{"formula": "monoclinic Ca4Te2SeS", "sg": "P2/m, No. 10", "xc": "r²SCAN+rVV10", "formation energy per atom [eV/atom]": -2.13}
{"formula": "TiRh4Ir", "sg": "Cmmm", "xc": "r2SCAN meta-GGA", "cell volume per atom [Å³/atom]": 14.0}